Computed values

With r2SCAN+rVV10, we obtain for an m-HfO2 (110) slab in vacuum (P21/c, 8 cation layers) (2×1 cell, bare) (remark: not checked against measurements) a surface stress along the cell's 10.50 Å edge (positive if tensile) of -2.41 N/m, a surface stress perpendicular to the cell's 10.50 Å edge (positive if tensile) of 1.70 N/m and a magnitude of the shear surface stress along the cell's 10.50 Å edge of 0.23 N/m.
Calculations on the reaction SiMe3(NMe2) → SiMe3* + NMe2* (dissociative adsorption) on GaAs(110) surface, no adsorbates or surface termination groups (1.35 nm² cell) with ωB97M-V//r2SCAN+rVV10 (remark: r2SCAN+rVV10 missed its lab check on barriers) yield an activation barrier (from the adsorbed state) of 1.46 eV, a transition-state energy (relative to the separated reactants) of 0.27 eV, a reverse barrier of 0.91 eV and an overall barrier (largest rise from any state to a later one) of 1.46 eV.
With r2SCAN+rVV10, we obtain for the reaction MoO2(acac)2 → MoO(acac)2* + O* (MoO2(acac)2 = bis(acetylacetonato)dioxomolybdenum) at a full inhibitor layer of acetylacetone (enol) (bound by Hacac → C5H7O2* + ½ H2; 3.3 per nm²) on bare Mo(110) (1.54 nm² cell) (remark: not checked against measurements; the inhibitors move aside, over an unknown barrier) a reaction energy (from the separated reactants to the adsorbed products) of -0.62 eV.
Calculations on Mo(CO)6 adsorbed on amorphous SiO2 with 4.1 OH per nm² (1.45 nm² cell, gas at 10 Pa) with transition-state theory on ωB97M-V//r2SCAN+rVV10 (remark: not checked against measurements; one patch of a glass that a learned potential made; the slab has a lower form) yield a log10 of the equilibrium fractional coverage by the intact molecule, ignoring reactions (250 °C) of -7.0.
With ωB97X-D3(BJ), we obtain for the abstraction HfCl4(g) + SiH3(g) → HfCl3(g) + SiH3Cl(g) a Hirshfeld charge on the Hf in the first product of 0.57 e, a Si-Cl distance (new bond in the second product) of 2.05 Å, a Si-Cl Mayer bond order (new bond in the second product) of 1.13 and a Hirshfeld charge on the Si in the second product of 0.34 e.
With ωB97X-D3(BJ), we obtain for gaseous HfCpMe2 (name: (cyclopentadienyl)dimethylhafnium) a Hirshfeld charge on the Hf atom of 0.55 e, a Hirshfeld charge on the cyclopentadienyl ligand of -0.07 e, a Hirshfeld charge on each methyl ligand of -0.24 e, a Hirshfeld spin population on the Hf atom of 0.82, a Hirshfeld spin population on the cyclopentadienyl ligand of 0.14 and a Hirshfeld spin population on each methyl ligand of 0.02.
With HSE06 hybrid DFT, we obtain for S interstitial inside the layer of free-standing monolayer 1T-HfS2 (remark: the same atoms are lower as another defect; depends on the cell's size; not checked against measurements) a binding energy of the free neutral atom to the sheet (positive if bound) of -0.88 eV.
With RPBE//rev-vdW-DF2, we obtain for SiClF3 adsorbed on Si-terminated ZrSi2(021) (axes c < a < b) (remark: the same calculation in rev-vdW-DF2 missed its lab check) an adsorption energy (negative if bound) of 0.11 eV and a formation energy (against HF(g), SiH4(g), HCl(g) and H2(g)) of -4.05 eV.
Calculations on a free-standing (101) film of 4 cation layers cut from anatase (I41/amd) TiO2 (at -2% biaxial strain, bare) with r2SCAN+rVV10 (remark: not checked against measurements) yield a mean cation Bader charge in cation layer 1 (counted from the surface, mean of both faces) of 2.30 e and a mean cation Bader charge in cation layer 2 (counted from the surface, mean of both faces) of 2.35 e.
Calculations on the reaction BHCl2* → BCl2* + H* on Co(0001) with rev-vdW-DF2 yield a B-H distance in the transition state (breaking bond) of 1.90 Å, a magnitude of the transition state's imaginary frequency (rigid slab) of 609 cm-1, a net Bader charge on the adsorbate in the transition state of -0.49 e and a zero-point correction to the forward barrier of -0.11 eV.
Calculations on Ia-3 In2O3 containing 1.9×10²¹ Nb atoms/cm³ in place of 6.25% of the In atoms (periodic array of neutral dopants, site beside 6 O, at the undoped r2SCAN lattice, site symmetry 2, no spin-orbit coupling) with LAK on r2SCAN geometries (remark: not checked against measurements; another form is close in energy, and other methods may prefer it) yield a shift on doping of the lowest level into which the valence band edge splits (minority spin) of -0.133 eV, a spectral weight of the lowest level into which the valence band edge splits (minority spin) of 21 %, a shift on doping of the second-lowest level into which the valence band edge splits (minority spin) of -0.085 eV and a spectral weight of the second-lowest level into which the valence band edge splits (minority spin) of 60 %.
With r2SCAN-D4//ωB97X-D3(BJ), we obtain for the gas-phase dissociative electron attachment e⁻ + SnCl2(AsH3) → SnCl2⁻ + AsH3 (remark: not checked against measurements) a thermochemical threshold energy at 0 K of -1.30 eV.